First-principles data

Task: estimate the r2SCAN meta-GGA result for Zr-site Ga paired with Zr-site Sr in monoclinic zirconium dioxide (space group #14) (charge -3, atom: Ga with 6 O at 1.87 to 2.24 Å, part of the defect).
Answer: Bader charge of Ga (ground state) 1.98 e